Calculated properties

crystal & symmetry & measured & theory & remark & formation energy [eV/atom] \\
\hline
tellurium tetrachloride (TeCl4) & C2/c & formation enthalpy = -77.4 kcal/mol (298 K) & PBE & it relaxed far from the starting structure & -0.66 \\